Relaxed structures from a DFT study of interstitial Li in GaAl3P4 (P-43m)

They can include metastable forms and reference structures, such as a clean host or a free molecule. Learned potentials proposed many of the starting structures, and made any amorphous part.

A periodic cell (Al18Ga6LiP24, charge +1), relaxed in r2SCAN:
49
Lattice="-5.4726 -5.4726 5.4726 -5.4726 5.4726 5.4726 -5.4726 0 -10.9453" pbc="T T T"
Al -8.206 -0.007 -8.208
P -6.819 1.339 -6.841
P -9.567 4.077 -6.847
Al -8.196 -2.68 -5.463
Ga -10.938 -0.011 -5.474
Ga -5.452 -0.008 -5.453
Al -8.199 2.655 -5.462
P -9.569 -4.104 -4.083
P -12.294 -1.393 -4.113
P -6.816 -1.371 -4.084
P -9.574 1.334 -4.083
P -12.319 4.083 -4.091
Al -10.95 -2.73 -2.709
Al -8.185 -0.011 -2.719
Al -2.73 -0.015 -2.728
Al -10.914 2.745 -2.747
Al -5.437 2.703 -2.703
P -9.55 -1.39 -1.365
P -4.095 -1.376 -1.361
P -12.295 1.372 -1.375
P -6.828 1.357 -1.354
P -9.57 4.079 -1.339
Al -8.187 -2.746 0.019
Li -13.658 -0.013 0.006
Ga -10.873 -0.012 0.014
Ga -5.459 -0.015 0.011
Ga -0.049 -0.014 0.006
Al -8.183 2.721 0.018
P -9.559 -4.112 1.377
P -12.298 -1.399 1.395
P -6.826 -1.378 1.38
P -9.552 1.366 1.391
P -4.091 1.36 1.373
P -6.827 4.1 1.379
Al -5.462 -2.747 2.74
Al -8.188 -0.013 2.747
Al -5.481 2.705 2.723
Al -13.671 -0.012 2.815
Al -10.929 2.725 2.751
P -6.837 -4.109 4.1
P -9.56 -1.375 4.11
P -4.101 -1.37 4.101
P -12.291 1.365 4.126
P -6.83 1.359 4.115
Al -8.205 -2.752 5.473
Ga -10.931 -0.019 5.481
Al -8.205 2.726 5.468
P -9.572 1.366 6.837
Al -8.196 -0.011 8.15

A periodic cell (Al18Ga6LiP24, charge +1), relaxed in r2SCAN:
49
Lattice="-5.4726 -5.4726 5.4726 -5.4726 5.4726 5.4726 -5.4726 0 -10.9453" pbc="T T T"
P -6.861 1.359 -6.837
Al -8.213 -2.735 -5.531
Ga -5.448 0.025 -5.499
Al -8.222 2.735 -5.478
P -9.592 -4.119 -4.117
P -6.828 -1.356 -4.118
P -9.589 1.373 -4.114
P -4.108 1.36 -4.088
Li -8.198 -2.751 -2.732
Al -11.008 -2.736 -2.74
Al -2.729 -0.004 -2.729
Al -8.211 0.056 -2.738
Al -10.951 2.735 -2.746
Al -5.471 2.736 -2.729
P -9.593 -1.357 -1.357
P -4.093 -1.361 -1.356
P -12.314 1.359 -1.386
P -6.833 1.373 -1.36
P -9.584 4.083 -1.361
Ga -10.973 0.026 0.024
Ga -5.469 0 0.004
Al -8.199 2.735 0.004
Al -8.209 -2.734 0.057
P -12.309 -1.388 1.36
P -6.834 -1.361 1.378
P -1.375 -1.369 1.374
P -9.561 1.358 1.363
P -4.109 1.372 1.368
P -6.845 4.103 1.373
Al -5.475 -2.741 2.736
Al -13.684 -0.06 2.736
Al -8.2 -0.001 2.746
Al -2.749 0 2.726
Al -10.885 2.737 2.739
Al -5.474 2.733 2.736
P -6.845 -4.097 4.104
P -9.574 -1.37 4.098
P -4.116 -1.362 4.093
P -12.301 1.352 4.117
P -6.841 1.372 4.104
Ga -5.505 5.443 5.443
Al -8.218 -2.741 5.472
Ga -10.915 -0.031 5.502
Ga -5.48 0 5.466
Al -8.204 2.733 5.473
P -6.855 -1.362 6.828
P -9.577 1.375 6.841
Al -8.22 -0.004 8.2
P -9.576 -1.369 9.572

A periodic cell (Al18Ga6LiP24, charge +1), relaxed in r2SCAN with forces of up to 0.37 eV/Å left:
49
Lattice="-5.4726 -5.4726 5.4726 -5.4726 5.4726 5.4726 -5.4726 0 -10.9453" pbc="T T T"
P -6.866 1.354 -6.891
Al -8.233 -2.765 -5.522
Ga -5.503 -0.081 -5.508
Al -8.303 2.711 -5.509
P -9.595 -4.136 -4.162
P -6.883 -1.404 -4.133
P -9.612 1.321 -4.138
P -4.12 1.337 -4.121
Al -10.97 -2.756 -2.855
Al -8.22 -0.01 -2.774
Al -10.971 2.708 -2.783
Al -2.737 -0.042 -2.747
Al -5.501 2.704 -2.693
P -9.593 -1.401 -1.409
P -4.127 -1.395 -1.402
P -12.34 1.347 -1.418
P -6.876 1.334 -1.375
P -9.599 4.066 -1.409
Li -10.913 -2.723 -0.051
Al -8.162 -2.764 -0.025
Ga -10.982 0.03 -0.026
Ga -5.487 -0.035 -0.026
Al -8.24 2.712 -0.022
P -9.603 1.345 1.347
P -4.134 1.347 1.333
P -6.87 4.084 1.327
P -12.358 -1.397 1.364
P -6.852 -1.391 1.354
Al -5.482 -2.763 2.713
Al -13.732 -0.004 2.717
Al -8.233 -0.027 2.707
Al -2.777 -0.03 2.682
Al -10.967 2.718 2.706
Al -5.512 2.707 2.694
P -6.861 -4.124 4.071
P -9.594 -1.388 4.083
P -4.121 -1.384 4.077
P -12.327 1.333 4.062
P -6.879 1.353 4.065
P -4.151 4.079 4.058
Al -8.236 -2.77 5.438
Ga -5.515 -0.023 5.419
Al -8.239 2.709 5.445
Ga -5.511 5.438 5.435
Ga -10.959 -0.024 5.45
P -6.879 -1.383 6.789
P -9.597 1.341 6.818
P -6.87 4.077 6.812
Al -8.239 -0.033 8.177

A periodic cell (Al36Ga12LiP48, charge +1), relaxed in r2SCAN:
97
Lattice="5.4726 10.9453 5.4726 5.4726 5.4726 -10.9453 -5.4726 10.9453 -5.4726" pbc="T T T"
P 1.369 17.799 -15.033
Al 2.737 16.412 -13.604
P 4.096 12.312 -12.316
P 1.356 15.037 -12.297
P 4.109 17.797 -12.301
P 4.101 23.261 -12.315
Ga 5.47 10.953 -10.938
Al 2.742 13.678 -10.935
Ga -0.004 16.426 -10.938
Ga 5.475 16.415 -10.935
Al 2.732 19.155 -10.932
Ga 5.466 21.881 -10.949
P 4.101 9.575 -9.579
P 1.368 12.312 -9.575
P -1.374 15.05 -9.581
P 4.104 15.048 -9.573
P 1.369 17.784 -9.571
P 4.104 20.52 -9.575
P 6.833 23.243 -9.566
Al 5.455 8.233 -8.184
Al 2.741 10.946 -8.21
Al 8.203 10.948 -8.205
Al 0.02 13.705 -8.23
Al 5.472 13.68 -8.206
Al 2.738 16.414 -8.208
Al 8.2 16.408 -8.212
Al 5.471 19.15 -8.209
Al 0.001 19.153 -8.209
Al 2.735 21.885 -8.211
Al 5.471 24.622 -8.207
P -1.372 12.329 -6.858
P 9.562 17.794 -6.852
P 4.099 6.842 -6.845
P 1.377 9.566 -6.85
P 6.845 9.578 -6.835
P 4.102 12.313 -6.845
P 1.37 15.047 -6.838
P 6.838 15.048 -6.84
P 4.1 17.787 -6.845
P 1.367 20.522 -6.844
P 6.838 20.519 -6.842
P 4.099 23.26 -6.847
Al 2.742 8.206 -5.465
Li -2.73 10.945 -5.474
Ga 0.066 10.946 -5.473
Ga 5.473 10.95 -5.469
Al 2.745 13.681 -5.475
Al 8.2 13.677 -5.476
Al -2.737 13.758 -5.47
Ga 0.004 16.425 -5.478
Ga 5.469 16.418 -5.475
Ga 10.879 16.418 -5.472
Al 2.732 19.149 -5.483
Al 8.2 19.155 -5.47
Ga 5.475 21.894 -5.481
P 1.369 6.839 -4.104
P -1.364 9.561 -4.09
P 4.107 9.575 -4.107
P 1.381 12.32 -4.094
P 6.845 12.315 -4.101
P 4.106 15.047 -4.106
P 9.566 15.041 -4.097
P -1.357 15.064 -4.094
P 1.375 17.786 -4.103
P 6.841 17.786 -4.103
P 4.112 20.512 -4.12
Al -0.021 19.13 -2.761
Al 2.734 21.886 -2.812
Al 2.742 5.476 -2.737
Al 0.023 8.185 -2.71
Al 2.744 10.935 -2.735
Al 0.002 13.68 -2.733
Al 5.472 13.678 -2.739
Al 2.732 16.401 -2.742
Al 8.201 16.417 -2.734
Al 5.474 19.149 -2.741
P 1.356 4.118 -1.379
P 4.101 6.846 -1.371
P 1.369 9.58 -1.366
P 4.099 12.315 -1.375
P 1.367 15.044 -1.368
P 6.839 15.047 -1.372
P 4.108 17.772 -1.383
P 1.365 20.507 -1.381
Al 2.736 8.206 0.001
Ga 5.466 10.943 -0.011
Al 2.735 13.675 -0.001
Al 8.21 13.683 -0.01
Ga 5.476 16.409 0.001
Al 2.736 19.078 0.002
P 1.37 6.845 1.371
P 4.103 9.579 1.367
P 1.37 12.314 1.371
P 6.832 12.323 1.355
P 4.104 15.045 1.365
Al 5.469 13.681 2.733
Al 2.739 16.402 2.74

A periodic cell (Al18Ga6LiP24, charge +1), relaxed in HSE06:
49
Lattice="-5.4726 -5.4726 5.4726 -5.4726 5.4726 5.4726 -5.4726 0 -10.9453" pbc="T T T"
Al -8.206 -0.007 -8.208
P -6.819 1.339 -6.841
P -9.567 4.077 -6.847
Al -8.196 -2.68 -5.463
Ga -10.938 -0.011 -5.474
Ga -5.452 -0.008 -5.453
Al -8.199 2.655 -5.462
P -9.569 -4.104 -4.083
P -12.294 -1.393 -4.113
P -6.816 -1.371 -4.084
P -9.574 1.334 -4.083
P -12.319 4.083 -4.091
Al -10.95 -2.73 -2.709
Al -8.185 -0.011 -2.719
Al -2.73 -0.015 -2.728
Al -10.914 2.745 -2.747
Al -5.437 2.703 -2.703
P -9.55 -1.39 -1.365
P -4.095 -1.376 -1.361
P -12.295 1.372 -1.375
P -6.828 1.357 -1.354
P -9.57 4.079 -1.339
Al -8.187 -2.746 0.019
Li -13.658 -0.013 0.006
Ga -10.873 -0.012 0.014
Ga -5.459 -0.015 0.011
Ga -0.049 -0.014 0.006
Al -8.183 2.721 0.018
P -9.559 -4.112 1.377
P -12.298 -1.399 1.395
P -6.826 -1.378 1.38
P -9.552 1.366 1.391
P -4.091 1.36 1.373
P -6.827 4.1 1.379
Al -5.462 -2.747 2.74
Al -8.188 -0.013 2.747
Al -5.481 2.705 2.723
Al -13.671 -0.012 2.815
Al -10.929 2.725 2.751
P -6.837 -4.109 4.1
P -9.56 -1.375 4.11
P -4.101 -1.37 4.101
P -12.291 1.365 4.126
P -6.83 1.359 4.115
Al -8.205 -2.752 5.473
Ga -10.931 -0.019 5.481
Al -8.205 2.726 5.468
P -9.572 1.366 6.837
Al -8.196 -0.011 8.15

A periodic cell (Al18Ga6LiP24, net moment 1 μB), relaxed in HSE06:
49
Lattice="-5.4726 -5.4726 5.4726 -5.4726 5.4726 5.4726 -5.4726 0 -10.9453" pbc="T T T"
P -9.564 -1.361 -6.841
P -6.82 1.34 -6.841
P -9.559 4.08 -6.843
Al -8.199 -2.693 -5.464
Ga -10.94 0.007 -5.476
Ga -5.452 -0.002 -5.453
Al -8.196 2.644 -5.465
P -9.563 -4.104 -4.077
P -12.289 -1.383 -4.102
P -6.831 -1.363 -4.086
P -9.57 1.342 -4.082
P -12.306 4.091 -4.084
Al -10.949 -2.747 -2.711
Al -8.184 0.004 -2.711
Al -2.731 -0.034 -2.731
Al -10.919 2.725 -2.744
Al -5.448 2.709 -2.712
P -9.553 -1.388 -1.371
P -4.087 -1.395 -1.363
P -12.301 1.37 -1.371
P -9.573 4.087 -1.356
P -6.821 1.359 -1.344
Al -8.196 -2.74 0.012
Li -13.66 -0.011 0.008
Ga -10.87 -0.002 0.013
Ga -5.459 -0.045 0.008
Ga -0.048 0.007 0.001
Al -8.198 2.729 0.005
P -9.555 -4.112 1.382
P -12.303 -1.395 1.389
P -6.83 -1.392 1.387
P -9.547 1.365 1.396
P -4.096 1.356 1.36
P -6.833 4.079 1.385
Al -8.193 -0.035 2.748
Al -2.733 0.007 2.731
Al -10.94 2.734 2.739
Al -5.465 2.705 2.73
Al -5.449 -2.743 2.75
Al -13.658 0 2.817
P -6.847 -4.106 4.091
P -9.562 -1.392 4.113
P -12.283 1.369 4.132
P -6.839 1.363 4.104
Al -8.193 -2.745 5.486
Ga -10.935 -0.043 5.483
Al -8.191 2.73 5.484
P -9.58 1.367 6.829
Al -8.202 0.005 8.147

A periodic cell (Al18Ga6LiP24, charge +1), relaxed in DD-RSH-CAM with forces of up to 0.12 eV/Å left:
49
Lattice="-5.4726 -5.4726 5.4726 -5.4726 5.4726 5.4726 -5.4726 0 -10.9453" pbc="T T T"
Al -8.206 -0.006 -8.208
P -9.561 4.071 -6.853
P -6.825 1.344 -6.845
Al -8.197 -2.679 -5.463
Ga -10.938 -0.012 -5.474
Ga -5.452 -0.009 -5.453
Al -8.199 2.656 -5.461
P -9.564 -4.099 -4.078
P -12.3 -1.399 -4.106
P -6.821 -1.376 -4.078
P -9.569 1.339 -4.078
P -12.325 4.078 -4.085
Al -10.95 -2.731 -2.709
Al -8.185 -0.01 -2.719
Al -2.73 -0.014 -2.728
Al -10.915 2.745 -2.747
Al -5.437 2.703 -2.703
P -9.543 -1.396 -1.372
P -4.089 -1.382 -1.367
P -12.301 1.378 -1.379
P -6.834 1.362 -1.358
P -9.564 4.073 -1.345
Al -8.187 -2.746 0.019
Li -13.658 -0.013 0.006
Ga -10.873 -0.013 0.013
Ga -5.459 -0.016 0.01
Ga -0.048 -0.015 0.005
Al -8.183 2.722 0.018
P -9.553 -4.106 1.382
P -12.304 -1.404 1.401
P -6.832 -1.383 1.386
P -9.547 1.371 1.396
P -4.086 1.365 1.378
P -6.833 4.095 1.386
Al -5.462 -2.747 2.74
Al -8.188 -0.012 2.746
Al -5.481 2.705 2.723
Al -13.671 -0.011 2.815
Al -10.929 2.725 2.751
P -6.842 -4.104 4.096
P -9.554 -1.381 4.104
P -4.095 -1.376 4.094
P -12.297 1.37 4.121
P -6.835 1.365 4.111
Al -8.205 -2.751 5.473
Ga -10.93 -0.02 5.48
Al -8.205 2.726 5.468
P -9.567 1.372 6.842
Al -8.196 -0.01 8.15

A periodic cell (Al18Ga6LiP24, net moment 1 μB), relaxed in DD-RSH-CAM:
49
Lattice="-5.4726 -5.4726 5.4726 -5.4726 5.4726 5.4726 -5.4726 0 -10.9453" pbc="T T T"
P -9.561 -1.363 -6.843
P -6.823 1.34 -6.843
P -9.557 4.079 -6.845
Al -8.199 -2.695 -5.464
Ga -5.451 -0.003 -5.452
Al -8.197 2.643 -5.465
P -9.561 -4.104 -4.075
P -12.292 -1.386 -4.099
P -6.834 -1.367 -4.084
P -9.567 1.342 -4.079
P -12.308 4.088 -4.081
Al -10.95 -2.749 -2.712
Al -8.183 0.004 -2.711
Al -2.731 -0.034 -2.731
Al -10.919 2.723 -2.744
Al -5.447 2.711 -2.713
P -9.551 -1.392 -1.376
P -4.085 -1.397 -1.365
P -12.303 1.37 -1.372
P -9.571 4.084 -1.359
P -6.823 1.364 -1.348
Al -8.196 -2.739 0.012
Li -13.66 -0.012 0.008
Ga -10.867 -0.003 0.014
Ga -5.46 -0.044 0.008
Ga -0.05 0.007 0.001
Al -8.198 2.731 0.006
P -9.552 -4.108 1.385
P -12.306 -1.397 1.39
P -6.832 -1.394 1.389
P -9.543 1.369 1.399
P -4.094 1.36 1.363
P -6.835 4.077 1.388
Al -8.193 -0.034 2.748
Al -2.734 0.008 2.731
Al -10.939 2.736 2.739
Al -5.466 2.706 2.731
Al -5.45 -2.743 2.751
Al -13.658 -0.001 2.817
P -6.851 -4.102 4.087
P -9.559 -1.393 4.111
P -12.286 1.373 4.128
P -6.843 1.366 4.101
Al -8.193 -2.745 5.486
Ga -10.936 -0.043 5.483
Ga -5.468 0.008 5.469
Al -8.191 2.73 5.484
P -9.578 1.37 6.832
Al -8.202 0.006 8.148
